DFT results

LaB3C3 clathrate | r²SCAN | total magnetic moment per atom: 0.00 μB/atom
Cs2HgO2 (I4/mmm) | r²SCAN | total magnetic moment per atom: 0.00 μB/atom
BaAuInO4 (C2/m) | r²SCAN | total magnetic moment per atom: 0.00 μB/atom
Cu3O4 (Fm-3m) | r²SCAN | total magnetic moment per atom: 0.14 μB/atom
Co3H2 (P-31c) | r²SCAN | total magnetic moment per atom: 0.99 μB/atom
PtSi2As4 (R-3) | r²SCAN+rVV10 | total magnetic moment per atom: 0.00 μB/atom
Zn3O2Se (P1) | r²SCAN+rVV10 | total magnetic moment per atom: 0.00 μB/atom
K2FeCrV2O9 (P21/m) | r²SCAN (remark: the magnetic order is undecided) | total magnetic moment per atom: 0.20 μB/atom
BaYCu2O5 (P4/mmm) | r²SCAN | total magnetic moment per atom: 0.00 μB/atom
W6Co6Si (R-3m) | r²SCAN | total magnetic moment per atom: 0.00 μB/atom
CuCoCr2Te6 (P-4m2) | r²SCAN+rVV10 (remark: the magnetic order is undecided) | total magnetic moment per atom: 0.54 μB/atom
Mn2Rh2S5 (P3m1) | r²SCAN+U | total magnetic moment per atom: 0.00 μB/atom
YInHfTe5 (Pm) | r²SCAN+rVV10 | total magnetic moment per atom: 0.00 μB/atom
SrAgNbO4 (P3) | r²SCAN | total magnetic moment per atom: 0.00 μB/atom
CaCl2F8 (C2/c) | r²SCAN | total magnetic moment per atom: 0.00 μB/atom
Ba3IrO5 (C2/c) | r²SCAN+rVV10 (remark: the magnetic order is undecided) | total magnetic moment per atom: 0.04 μB/atom
Fe2HfSe4 (C2/m) | r²SCAN+rVV10 | total magnetic moment per atom: 0.00 μB/atom
SrHfSnS5 (P21/m) | r²SCAN | total magnetic moment per atom: 0.00 μB/atom
Mn3P2 (Cmcm) | r²SCAN+rVV10 | total magnetic moment per atom: 0.00 μB/atom
MnCr5N3 (Cm) | r²SCAN | total magnetic moment per atom: 0.00 μB/atom
Sc2O3 (Immm) | r²SCAN | total magnetic moment per atom: 0.00 μB/atom
Ni3RuSb3 (C2/m) | r²SCAN+rVV10 | total magnetic moment per atom: 0.00 μB/atom
HfSnSe3 (Pnma) | r²SCAN | total magnetic moment per atom: 0.00 μB/atom
Cr2Se3 (Pbcn) | r²SCAN+rVV10 | total magnetic moment per atom: 1.20 μB/atom
SnSe3 (C2/m) | r²SCAN+rVV10 | total magnetic moment per atom: 0.00 μB/atom
CoFeIn2O6 (P3m1) | r²SCAN+U (remark: the magnetic order is undecided) | total magnetic moment per atom: 0.00 μB/atom
HfSbPS6 (P21) | r²SCAN+rVV10 | total magnetic moment per atom: 0.00 μB/atom
MgMn2Te3 (I-4m2) | r²SCAN+rVV10 | total magnetic moment per atom: 0.00 μB/atom
Bi2IrO5 (Pc) | r²SCAN+rVV10 | total magnetic moment per atom: 0.00 μB/atom
Pd3Cd (P63/mmc) | r²SCAN | total magnetic moment per atom: 0.00 μB/atom
LiTaSi2N4 (P63/mmc) | r²SCAN | total magnetic moment per atom: 0.00 μB/atom
Ti2Mo3Al5 (Cm) | r²SCAN | total magnetic moment per atom: 0.00 μB/atom